Computed values

Task: estimate the HSE06-D3(BJ)//r2SCAN+rVV10 with a ωB97M-V cluster correction result for the reaction O-H* + SiH2(NEt2)2 → O-SiH(NEt2)2* + H2 (first ligand exchange) on α-cristobalite SiO2(101) with 4.9 single silanols per nm² (1.63 nm² cell) (remark: not checked against measurements).
Answer: adsorption energy prior to reaction (negative values indicate binding) -1.08 eV, net energy change from isolated reactants to isolated products -1.90 eV, ΔE (separated reactants → adsorbed products, before desorption) -1.92 eV and desorption energy of the gas-phase product 0.01 eV

Task: estimate the r2SCAN+rVV10 result for the reaction N-Hf(NMe2)3* + N2H4 → N-Hf(NMe2)2(NHNH2)* + HNMe2 (co-reactant's ligand exchange; following N-H* + Hf(NMe2)4 → N-Hf(NMe2)3* + HNMe2; the grafted Hf is bonded to one NH and one NH2 of the surface) on β-Si$_{3}$N$_{4}$(0001) terminated with 6.0 NH$_{2}$ and 6.0 NH groups per nm² (1.50 nm² slab cell) (remark: not checked against measurements).
Answer: adsorption energy prior to reaction, negative for binding -0.94 eV, E(separated products) − E(separated reactants) -0.18 eV, energy of reaction from isolated reactants to isolated products, at the best site identified -0.40 eV, reaction energy ΔE, separated reactants → adsorbed products (before desorption) -0.67 eV and desorption energy of the gaseous product 0.49 eV

Task: estimate the HSE06-D3(BJ)//r2SCAN+rVV10 with a ωB97M-V cluster correction result for the reaction GeCl4(g) → GeCl3* + Cl* (dissociative adsorption; GeCl3 goes to the Ge atom and Cl to the Si atom) at the two atoms of one dimer (bare Si and bare Ge) on hydrogen-passivated (2×1) reconstruction of the silicon (001) surface, outside the reaction site (2.36 nm² slab cell) (remark: not checked against measurements).
Answer: adsorption energy prior to reaction, negative for binding -0.57 eV and reaction energy relative to the separated reactants -3.25 eV

Task: estimate the ωB97M-V//r2SCAN+rVV10 result for the reaction Si3H8(g) + H* → SiH3* + Si2H6(g) (exchange with a surface group; the molecule's Si atom gives one of its own H atoms to the leaving group, and takes the surface's) at a surface Si atom on H-terminated Si(001)-(2×1) under −3.0% in-plane strain (2.22 nm² slab cell) (remark: not checked against measurements).
Answer: adsorption energy prior to reaction, negative for binding -0.56 eV, E(separated products) − E(separated reactants) -0.27 eV, reaction energy ΔE, separated reactants → adsorbed products (before desorption) -0.66 eV and desorption energy of the gaseous product 0.39 eV

Q: What does ωB97M-V//r2SCAN+rVV10 give for the reaction SiHCl(g) + H* → SiH2Cl* (insertion in a surface bond) at a surface Si atom at a step's edge on vicinal 4H-SiC(000$\bar{1}$) surface with bilayer steps and H termination (2.62 nm² slab cell) (remark: not checked against measurements)?
A: The adsorption energy prior to reaction, negative for binding is -0.79 eV and the reaction energy relative to the separated reactants is -1.92 eV.

Task: estimate the RPBE//r2SCAN+rVV10 result for the reaction GeH4(g) + Cl* → GeH3* + HCl(g) (exchange with a surface group; the two bonds swap partners) at a surface Ge atom on chlorine-passivated germanium (110) surface (1.36 nm² slab cell) (remark: not checked against measurements; includes the strain of a crowded layer).
Answer: adsorption energy prior to reaction, negative for binding 0.06 eV and E(separated products) − E(separated reactants) 0.10 eV